Simulation summary

WGeSi in C2/m / hybrid DFT (HSE06) / calculated E_gap 0.00 eV
Na2LiAg3C6 (sodium lithium silver carbide) in R32, under uniaxial strain of +2.25% in the [11-20] direction / PBEsol+D3 / calculated E_gap 1.77 eV